| Formula | Symmetry | Case | Method | Lattice thermal conductivity within one 100 nm grain (a) [W/(m K)] | Lattice thermal conductivity within one 100 nm grain (b) [W/(m K)] | Lattice thermal conductivity within one 100 nm grain (c) [W/(m K)] |
|---|---|---|---|---|---|---|
| BaZnB₂O₅ | C2 | for T = 300 K | r2SCAN | 3.1 | 2.0 | 1.5 |
| Ca₂Ag₃TaO₆ | C2/m | for T = 600 K | r2SCAN | 2.0 | 2.0 | 3.5 |
| La₄N₂Te₃ | C2/m | for T = 300 K | r2SCAN+rVV10 | 0.86 | 2.7 | 1.1 |
| TaN | I41md | at 300 K | r2SCAN | 88 | 88 | 47 |
| orthorhombic Ca₃AsN | - | for T = 300 K | r2SCAN | 2.1 | 2.0 | 2.1 |
| LuBi₂O₄Br | P4/mmm | for T = 600 K | r2SCAN | 3.4 | 3.4 | 0.58 |
| Dy2Cu(SO4)2(TeO3)2 | P-1 | at 300 K | r2SCAN | 2.2 | 1.4 | 1.6 |
| BaAl₄O₇ | Pnma | for T = 600 K | r2SCAN | 1.7 | 1.4 | 2.0 |
| Gd₂Ti₄O₁₁ | C2/c | for T = 600 K | r2SCAN | 1.4 | 2.1 | 1.9 |
| Ba3Hf2VO9 | C2/m | at 300 K | r2SCAN+U | 4.2 | 3.9 | 4.0 |
| beta-B2O3 | Cmc21 | at 600 K | r2SCAN | 28 | 22 | 26 |
| BaGaSb | P3m1 | for T = 600 K | r2SCAN+rVV10 | 2.6 | 2.6 | 2.1 |
| Ba₃Sr₂CaTe₆ | C2/m | for T = 300 K | r2SCAN+rVV10 | 3.0 | 3.3 | 3.2 |
| CuInAl₄S₈ | R3m | for T = 600 K | r2SCAN | 1.7 | 1.7 | 1.9 |
| YbCl₂ | Pbca | for T = 300 K | r2SCAN | 1.3 | 0.80 | 1.1 |
| InPSe3S | P1 | at 300 K | r2SCAN+rVV10 | 1.4 | 1.4 | 1.6 |
| SrF2 | P-62m | at 300 K | r2SCAN | 1.6 | 1.6 | 2.0 |
| SrSnSi₃O₉ | P6̄c2 | for T = 300 K | r2SCAN | 2.2 | 2.2 | 3.4 |
| Nd2Fe2O3Se2 | I4/mmm | at 600 K | r2SCAN | 2.5 | 2.5 | 0.57 |
| Sr₂Al₂GeO₇ | P2₁ | for T = 300 K | r2SCAN | 1.9 | 2.5 | 2.4 |
| CaMnSe2 | R-3m | at 300 K | r2SCAN | 2.2 | 2.2 | 2.4 |
| CdIn₂SiAs₄ | I4̄2m | for T = 600 K | r2SCAN+rVV10 | 2.1 | 2.1 | 1.8 |
| Sr3Mn2O6 | I4/mmm | at 600 K | r2SCAN+U | 3.0 | 3.0 | 1.7 |
| CuNi₂TeO₆ | P1 | for T = 300 K | r2SCAN+U | 5.6 | 5.0 | 5.1 |